Calculated properties

YCuTe2 in P3m1, temperature: 600, bands: hse06, doping: 20 by Boltzmann transport with scattering in proportion to the density of states (r2SCAN's bands fitted to HSE06's, with spin-orbit coupling) → Seebeck coefficient with 10²⁰ electrons per cm³ at 600 K, with scattering in proportion to the density of states -218 μV/K, Seebeck coefficient with 10²⁰ holes per cm³ at 600 K, with scattering in proportion to the density of states 70 μV/K
Li4CaSb2 in P63/mmc, #194, temperature: 600, bands: hse06, doping: 20 by Boltzmann transport with scattering in proportion to the density of states (r2SCAN's bands fitted to HSE06's, with spin-orbit coupling) → Seebeck coefficient with 10²⁰ electrons per cm³ at 600 K, with scattering in proportion to the density of states -213 μV/K, Seebeck coefficient with 10²⁰ holes per cm³ at 600 K, with scattering in proportion to the density of states 58 μV/K
SrAlSiH in P3m1, #156, temperature: 600, doping: 20 by scattering in proportion to the density of states in r2SCAN with spin-orbit coupling → Seebeck coefficient with 10²⁰ electrons per cm³ at 600 K, with scattering in proportion to the density of states -198 μV/K, Seebeck coefficient with 10²⁰ holes per cm³ at 600 K, with scattering in proportion to the density of states 118 μV/K
TlScTe2 in R-3m, temperature: 600, bands: hse06, doping: 20 by Boltzmann transport with scattering in proportion to the density of states (r2SCAN's bands fitted to HSE06's, with spin-orbit coupling) → Seebeck coefficient with 10²⁰ electrons per cm³ at 600 K, with scattering in proportion to the density of states -226 μV/K, Seebeck coefficient with 10²⁰ holes per cm³ at 600 K, with scattering in proportion to the density of states 21 μV/K
Hg2O in P21/m, #11, temperature: 600, doping: 20 by scattering in proportion to the density of states in r2SCAN with spin-orbit coupling → Seebeck coefficient with 10²⁰ electrons per cm³ at 600 K, with scattering in proportion to the density of states -181 μV/K, Seebeck coefficient with 10²⁰ holes per cm³ at 600 K, with scattering in proportion to the density of states 167 μV/K
4H-SnS2, temperature: 600, doping: 20 by scattering in proportion to the density of states in r2SCAN with spin-orbit coupling → Seebeck coefficient with 10²⁰ electrons per cm³ at 600 K, with scattering in proportion to the density of states -147 μV/K, Seebeck coefficient with 10²⁰ holes per cm³ at 600 K, with scattering in proportion to the density of states 346 μV/K